Calculated properties

Ba2HFBr2 (P-4m2) was studied in HSE06 (remark: doubtful: it includes the strain energy of another functional's geometry), where its ΔH$_f$ equals -2.5 eV per atom.
Within r2SCAN+D3(BJ), TiTeSe$_4$ (C2/m) is found to have a ΔH$_f$ of -0.6 eV per atom.
Within HSE06, IrHf$_2$ (P4/mmm) (remark: doubtful: it includes the strain energy of another functional's geometry) is found to have a ΔH$_f$ of -0.7 eV per atom.
SrBrI (P4/nmm) was studied in r2SCAN+D3(BJ), where its ΔH$_f$ equals -2.4 eV per atom.
Within LDA, ScBC (P6$_3$/mmc) is found to have a ΔH$_f$ of -0.8 eV per atom.
PtPdK$_4$S$_4$ (Cm) was studied in PET-OMat-S (machine-learned potential), where its ΔH$_f$ equals -0.9 eV per atom.
yttrium orthoniobate (YNbO$_4$) (Cmc2$_1$) was studied in MACE-MPA-0 (machine-learned potential), where its ΔH$_f$ equals -3.2 eV per atom.
Within optB88-vdW, Y$_6$SbAs$_3$Se$_2$ (C2) (remark: doubtful: it includes the strain energy of another functional's geometry) is found to have a ΔH$_f$ of -1.7 eV per atom.
Mg2Hg3S4Se (R3m) was studied in PET-OMAD-S (machine-learned potential), where its ΔH$_f$ equals -0.7 eV per atom.
Within r2SCAN, Ac3O4Br (P4/mmm) is found to have a ΔH$_f$ of -3.5 eV per atom.
Ag$_2$MgSiSe$_4$ (I$\bar{4}$2m) was studied in BEEF-vdW, where its ΔH$_f$ equals -0.5 eV per atom.
Within PBEsol, VZr$_2$C$_3$ (P$\bar{3}$m1) is found to have a ΔH$_f$ of -0.7 eV per atom.
Within PET-MAD-S 1.6+D3(BJ) (machine-learned potential), Be2Zn3CdS4Te2 (P1) is found to have a ΔH$_f$ of -0.8 eV per atom.
Hg$_3$Cd$_3$S$_2$Se$_4$ (P3m1) was studied in rev-vdW-DF2, where its ΔH$_f$ equals -0.4 eV per atom.
Zn$_6$S$_3$Te$_2$Se (C2) was studied in r2SCAN, where its ΔH$_f$ equals -0.8 eV per atom.
Within vdW-DF3-opt2, NaGeSb (P3m1) is found to have a ΔH$_f$ of -0.2 eV per atom.